| Crystal | System | Theory | Remark | Thermochemical threshold E<sub>th</sub>(0 K) [eV] |
|---|---|---|---|---|
| dipolar dissociation (DD) channel e⁻ + WF<sub>3</sub>Cl<sub>3</sub> → F⁻ + [WF<sub>2</sub>Cl<sub>3</sub>]⁺ + e⁻ (gas phase) | - | CCSD(T)//ωB97X-D3(BJ) | not checked against measurements; some of this molecule's thresholds have a large triples correction | 9.39 |
| F-loss channel forming TiOF⁻ in DEA to gaseous TiOF<sub>2</sub> | - | CCSD(T)//ωB97X-D3(BJ) | not checked against measurements; some of this molecule's thresholds have a large triples correction; a ground state's spin is unsure | 5.12 |
| gas-phase dissociative ionization e⁻ + SnMe3(GeH3) → SnMe3 + GeH3⁺ + 2 e⁻ | - | r2SCAN-D4//ωB97X-D3(BJ) | not checked against measurements | 10.79 |
| the gas-phase dissociative electron attachment e⁻ + GaMe2(vinyl) → GaMe2 + C2H3⁻ | - | PBE0-D3(BJ)//ωB97X-D3(BJ) | not checked against measurements | 2.97 |
| gas-phase dissociative electron attachment e⁻ + Ge(CH2Ph)Cl3 → Ge(CH2Ph)Cl2 + Cl⁻ | - | r2SCAN-D4//ωB97X-D3(BJ) | not checked against measurements | 0.29 |
| the gas-phase ion-pair formation e⁻ + B(SiCl3)Cl2 → B(SiCl3)Cl⁺ + Cl⁻ + e⁻ | - | ωB97M-V//ωB97X-D3(BJ) | not checked against measurements | 8.71 |
| gas-phase dissociative electron attachment e⁻ + CoMe(CO)4 → Co(CO)4⁻ + CH3 | - | B2GP-PLYP-D3(BJ)//ωB97X-D3(BJ) | not checked against measurements; the double hybrid and the other functionals disagree | -3.43 |
| gas-phase dissociative ionization e⁻ + RuMe(CO)2 → RuMe(CO)⁺ + CO + 2 e⁻ | - | ωB97M-V//ωB97X-D3(BJ) | not checked against measurements | 8.94 |
| gas-phase dissociative ionization e⁻ + Ru(Me-amd)(CO)2 → Ru(Me-amd)(CO) + CO⁺ + 2 e⁻ | Me-amd: N,N'-dimethylacetamidinato | ωB97M-V//ωB97X-D3(BJ) | not checked against measurements | 16.32 |
| the gas-phase ion-pair formation e⁻ + CrO2Cl(NH2) → CrO2(NH2)⁺ + Cl⁻ + e⁻ | - | ωB97M-V//ωB97X-D3(BJ) | not checked against measurements | 9.05 |
| the gas-phase ion-pair formation e⁻ + Al(Me-amd) → Al⁺ + Me-amd⁻ + e⁻ | Me-amd: N,N'-dimethylacetamidinato | B2GP-PLYP-D3(BJ)//ωB97X-D3(BJ) | not checked against measurements | 8.56 |
| gas-phase dissociative electron attachment e⁻ + aniline → C6H6N (SMILES [NH]c1ccccc1) + H⁻ | - | r2SCAN-D4//ωB97X-D3(BJ) | not checked against measurements | 3.03 |
| the gas-phase dissociative ionization e⁻ + WOCl4 → WCl4 + O⁺ + 2 e⁻ | - | ωB97M-V//ωB97X-D3(BJ) | not checked against measurements | 19.60 |
| gas-phase dissociative electron attachment e⁻ + Ge(tBu)Cl3 → GeCl3⁻ + tBu | - | r2SCAN-D4//ωB97X-D3(BJ) | not checked against measurements | -0.95 |
| the gas-phase dissociative ionization e⁻ + MoOCl(NH2) → MoO(NH2) + Cl⁺ + 2 e⁻ | - | CCSD(T)//ωB97X-D3(BJ) | not checked against measurements; some of this molecule's thresholds have a large triples correction; a ground state's spin is unsure | 17.28 |
| electron-attachment-induced cleavage of vapor-phase TaH<sub>5</sub> into neutral TaH<sub>4</sub> and the atomic hydrogen anion | - | ωB97M-V//ωB97X-D3(BJ) | not checked against measurements | 1.86 |